First-principles data

Q: What does r2SCAN give for zinc-blende beryllium selenide?
A: The band gap's slope at 300 K (by thermal expansion) is 0.04 meV/K, the band gap's zero point shift (by thermal expansion) is 19 meV and the band gap's shift at 300 K (by thermal expansion) is 26 meV.

Q: What does r2SCAN give for AgCd₂GaSe₂S₂ (space group #8)?
A: The band gap's slope at 300 K is -0.23 meV/K, the band gap's zero point shift is -71 meV, the band gap's shift at 300 K is -112 meV, the band gap's change from 0 to 300 K is -41 meV and the mean electronic permittivity is 6.90.

Task: estimate the r2SCAN result for bromellite (beryllium oxide).
Answer: band gap's slope at 300 K -0.58 meV/K, band gap's zero point shift -934 meV, band gap's shift at 300 K -1001 meV, band gap's change from 0 to 300 K -67 meV and mean electronic permittivity 2.90
In the lab, it shows an electronic permittivity of 3 (wurtzite).

Task: estimate the r2SCAN result for cuprite copper(I) oxide.
Answer: band gap's slope at 300 K -0.26 meV/K, band gap's zero point shift -63 meV, band gap's shift at 300 K -122 meV, band gap's change from 0 to 300 K -59 meV and mean electronic permittivity 8.30
Experimentally, it has an electronic permittivity of 6.46.

Task: estimate the r2SCAN result for Pb3ZrTi2O9 (space group Cm).
Answer: band gap's slope at 300 K (by vibrations at a fixed lattice) -0.45 meV/K, band gap's zero point shift (by vibrations at a fixed lattice) -307 meV and band gap's shift at 300 K (by vibrations at a fixed lattice) -388 meV

Q: What does r2SCAN give for Lu2Si2O7 (space group C2/m)?
A: The band gap's slope at 300 K (by vibrations at a fixed lattice) is -1.00 meV/K, the band gap's zero point shift (by vibrations at a fixed lattice) is -623 meV and the band gap's shift at 300 K (by vibrations at a fixed lattice) is -788 meV.

Q: What does r2SCAN give for ErBiSe₃ (space group #11) (remark: 4f levels left out)?
A: The band gap's slope at 300 K (by vibrations at a fixed lattice) is -0.31 meV/K, the band gap's zero point shift (by vibrations at a fixed lattice) is -86 meV and the band gap's shift at 300 K (by vibrations at a fixed lattice) is -152 meV.

Task: estimate the r2SCAN result for luzonite-type InGa₃As₄.
Answer: band gap's slope at 300 K (by vibrations at a fixed lattice) -0.20 meV/K, band gap's zero point shift (by vibrations at a fixed lattice) -29 meV and band gap's shift at 300 K (by vibrations at a fixed lattice) -73 meV

Task: estimate the r2SCAN result for CuMg₂GaSe₄ (space group #121).
Answer: band gap's slope at 300 K (by thermal expansion) -0.10 meV/K, band gap's zero point shift (by thermal expansion) -23 meV and band gap's shift at 300 K (by thermal expansion) -38 meV

Task: estimate the r2SCAN result for MgZnO2 (space group Pna21).
Answer: band gap's slope at 300 K (by vibrations at a fixed lattice) -0.53 meV/K, band gap's zero point shift (by vibrations at a fixed lattice) -364 meV and band gap's shift at 300 K (by vibrations at a fixed lattice) -451 meV

Task: estimate the r2SCAN result for hexagonal perovskite Ba₅Nb₄O₁₅.
Answer: band gap's slope at 300 K -0.53 meV/K, band gap's zero point shift -527 meV, band gap's shift at 300 K -599 meV, band gap's change from 0 to 300 K -72 meV and mean electronic permittivity 4.60

Task: estimate the r2SCAN result for MgSnN2 (space group Pna21).
Answer: band gap's slope at 300 K -0.39 meV/K, band gap's zero point shift -208 meV, band gap's shift at 300 K -271 meV, band gap's change from 0 to 300 K -63 meV and mean electronic permittivity 5.50

Task: estimate the r2SCAN result for zinc-blende gallium nitride (space group #216).
Answer: band gap's slope at 300 K -0.40 meV/K, band gap's zero point shift -232 meV, band gap's shift at 300 K -296 meV, band gap's change from 0 to 300 K -64 meV and mean electronic permittivity 5.50
In the lab, GaN (F-43m) shows an electronic permittivity of 5.35 (zinc blende, single crystal, 300 K).

Task: estimate the r2SCAN result for B6P (space group R-3m).
Answer: band gap's slope at 300 K (by vibrations at a fixed lattice) -0.19 meV/K, band gap's zero point shift (by vibrations at a fixed lattice) -156 meV and band gap's shift at 300 K (by vibrations at a fixed lattice) -178 meV

Q: What does r2SCAN give for InAlO₃ (space group #194)?
A: The band gap's slope at 300 K (by thermal expansion) is -0.13 meV/K, the band gap's zero point shift (by thermal expansion) is -60 meV and the band gap's shift at 300 K (by thermal expansion) is -77 meV.

Q: What does r2SCAN give for scheelite-type strontium molybdate?
A: The band gap's slope at 300 K is -1.12 meV/K, the band gap's zero point shift is -635 meV, the band gap's shift at 300 K is -830 meV, the band gap's change from 0 to 300 K is -195 meV and the mean electronic permittivity is 3.50.

Task: estimate the r2SCAN result for aluminate sodalite Cd₄Al₆O₁₂Te.
Answer: band gap's slope at 300 K (by vibrations at a fixed lattice) -1.00 meV/K, band gap's zero point shift (by vibrations at a fixed lattice) -460 meV and band gap's shift at 300 K (by vibrations at a fixed lattice) -655 meV

Q: What does r2SCAN give for Ag₂InAlTe₄ (space group #82)?
A: The band gap's slope at 300 K is -0.23 meV/K, the band gap's zero point shift is -41 meV, the band gap's shift at 300 K is -88 meV, the band gap's change from 0 to 300 K is -47 meV and the mean electronic permittivity is 8.50.

Task: estimate the r2SCAN result for Mg2CdSeS2 (space group Cmc21).
Answer: band gap's slope at 300 K (by vibrations at a fixed lattice) -0.86 meV/K, band gap's zero point shift (by vibrations at a fixed lattice) -155 meV and band gap's shift at 300 K (by vibrations at a fixed lattice) -333 meV

Task: estimate the r2SCAN result for HfZr₃O₈ (space group #1).
Answer: band gap's slope at 300 K (by vibrations at a fixed lattice) -0.63 meV/K, band gap's zero point shift (by vibrations at a fixed lattice) -508 meV and band gap's shift at 300 K (by vibrations at a fixed lattice) -603 meV

Task: estimate the r2SCAN result for barium zinc tungstate (Ba₂ZnWO₆) (space group #225).
Answer: band gap's slope at 300 K (by vibrations at a fixed lattice) -0.57 meV/K, band gap's zero point shift (by vibrations at a fixed lattice) -479 meV and band gap's shift at 300 K (by vibrations at a fixed lattice) -564 meV

Q: What does r2SCAN give for majindeite (Mg₂Mo₃O₈)?
A: The band gap's slope at 300 K is -0.67 meV/K, the band gap's zero point shift is -873 meV, the band gap's shift at 300 K is -968 meV, the band gap's change from 0 to 300 K is -95 meV and the mean electronic permittivity is 5.50.

Task: estimate the r2SCAN result for CuPt-ordered In2AsP (space group R3m).
Answer: band gap's slope at 300 K (by vibrations at a fixed lattice) -0.24 meV/K, band gap's zero point shift (by vibrations at a fixed lattice) -32 meV and band gap's shift at 300 K (by vibrations at a fixed lattice) -87 meV

Q: What does r2SCAN give for trigonal yttrium oxyfluoride?
A: The band gap's slope at 300 K (by vibrations at a fixed lattice) is -0.84 meV/K, the band gap's zero point shift (by vibrations at a fixed lattice) is -719 meV and the band gap's shift at 300 K (by vibrations at a fixed lattice) is -836 meV.